[ωB97X-D3(BJ)] the reactant complex of the gas-phase abstraction Ir(EtCp)(CO)2 + Cl → Ir(cyclo[C(CH2CH2)CHCHCHCH])(CO)2 + HCl, doublet: ΔS(298 K, 1 bar) relative to separated reactants = -120.1 J/(mol K), Ir–Cl bond length (additional bond between the reactants) = 2.67 Å, order of the additional iridium-chlorine bond between the two reacting species from Mayer analysis = 0.57, sum of Hirshfeld charges on the atoms of the first reactant = 0.40 e, net spin population (α − β) on the first reactant moiety = 0.68
[ωB97X-D3(BJ)] post-reaction complex for the gas-phase ligand metathesis TiI4 + Ga(CH3)3 → Ti(CH3)I3 + Ga(CH3)2I, in the singlet electronic state: ΔS(298 K, 1 bar) relative to separated reactants = -156.1 J/(mol K), I–Ga bond length (additional bond between the reactants) = 2.66 Å, order of the additional iodine-gallium bond between the two reacting species from Mayer analysis = 0.54, sum of Hirshfeld charges on the atoms of the first reactant = -0.04 e